Compound & Space group & System & Theory & Result \\
\hline
monoclinic Ag2In2SiSe6 & Cc & - & G0W0@r2SCAN (with r2SCAN's spin-orbit coupling added) & theoretical smallest direct gap from G0W0 with spin-orbit coupling 1.57 eV; theoretical Eg,dir − Eg (G0W0+SOC) 0.00 eV \\
rhombohedral MgTiN2(10-14) surface & R-3m & - & r2SCAN+rVV10 & CBM depth below vacuum (semi-local functional) 3.62 eV; semilocal ionization energy 4.24 eV \\
Mg2Ge2As3P & C2 & - & r2SCANh & mean atomic volume 23.8 A^3/atom \\
monoclinic PaVO5 & C2/c & - & DFT (r2SCAN) & shear modulus μ 24 GPa; Young's modulus 58 GPa \\
BaZnOSe & P63mc & (20-21) surface & DFT (r2SCAN) & E_surf 0.54 J/m2 \\
AgScSe2 & P-3m1 & temperature: 300 & Boltzmann equation in PET-MAD, on a structure that the potential relaxed and DFT didn't & off-diagonal share of the lattice thermal conductivity at 300 K in an MLIP-based BTE calculation 15.22 %; 4ph share of the total scattering rate of heat-carrying phonons at 300 K (phonon BTE with an ML potential) 25.0 %; Λ at κ_cum/κL = 0.5 (MLP-based phonon BTE, 300 K) 1.9 nm; κph(300 K) along a from Boltzmann transport with a machine-learned force field 1.32 W/(m K); lattice thermal conductivity κb at 300 K from BTE calculations with an ML potential 1.32 W/(m K); MLIP-based BTE lattice thermal conductivity along c at 300 K 0.67 W/(m K) \\
tetragonal TbScGe & I4/mmm & - & DFT (r2SCAN) & mean atomic volume 23.3 A^3/atom \\
cubic YRuGa3 & Pm-3m & - & DFT (r2SCAN) & shear modulus μ 66 GPa; Young's modulus 167 GPa \\